DFT results

Formula; Symmetry; Theory; Magnetic moment per atom [μ_B/atom]
K2TiH6; No. 155; r2SCAN; 0.0
ordered Sr0.5Ca0.5AgP; No. 164; r2SCAN+rVV10; 0.0
Rb2PtC2; No. 164; r2SCAN+rVV10; 0.0
AuPo2Cl; No. 63; r2SCAN+rVV10; 0.0